| Crystal | Space group | System | Theory | Remark | Result |
|---|---|---|---|---|---|
| carbon | Fd-3m | As_C-Mg_C complex, charge -1, atom: As with 3 C at 1.82 Å and 1 Mg at 2.16 Å, part of the defect | HSE06 ΔSCF on r²SCAN geometries | such values missed their lab check; one k-point can split like atoms by about 0.3 eV | ΔE_B(As 3d) relative to As_C (q = +1) -4.31 eV |
| antipolar orthorhombic (Pbca) Hf0.5Zr0.5O2 with Ba on 3.12% of the cation sites and compensating vacancies on 1.56% of the O sites | - | clamped to the polar phase's (001) plane at +1% biaxial strain, in its own lowest orientation, one quasi-random Zr16Hf15BaO63 cell | r²SCAN+rVV10 | not checked against measurements | min(a_pc, b_pc, c_pc) 4.992 Å; median of the three pseudocubic lattice parameters 5.093 Å; longest pseudocubic axis 5.325 Å |
| freestanding (110)-oriented rutile TiO2 (P42/mnm) film 6 cation layers thick | - | 2 Dy_Ti and 1 V_O in a bare 2×1 cell of 38 Å², dopants in the first subsurface cation layer | r²SCAN on r²SCAN+rVV10 geometries | not checked against measurements | solution energy (taking up bixbyite Dy2O3 and giving off rutile TiO2) 0.549 eV per Dy; doping-induced change in the vacuum level difference (dopant-side surface minus opposite surface) 0.27 eV |
| Hf0.5Zr0.5O2-on-SiO2 dielectric stack on the (001) surface of silicon | - | Zr atom (bonded to 6 O at 1.96 to 2.35 Å; 2.0 Å from the defect's centre; 0.3 Å into the amorphous SiO2 from the SiO2/Hf0.5Zr0.5O2 interface nearest the channel's lower face) at an O vacancy (charge 0; 0.1 Å into the amorphous SiO2 from the SiO2/Hf0.5Zr0.5O2 interface nearest the channel's lower face) in a stack | PBEsol ΔSCF on HSE06 geometries | atoms' shifts narrowly missed their lab check; one small model of the interface; a final state kept from drawing electrons into an empty level; includes this model's interface dipole | Zr 3d CLS vs. mean BE inside defect-free a-Hf0.5Zr0.5O2 -0.79 eV; initial-state term of the Zr 3d XPS chemical shift, measured from the mean peak position within the amorphous Hf0.5Zr0.5O2 layer of the model without the defect -0.46 eV; core-hole relaxation contribution to the Zr 3d chemical shift vs. the defect-free a-Hf0.5Zr0.5O2 interior average -0.33 eV |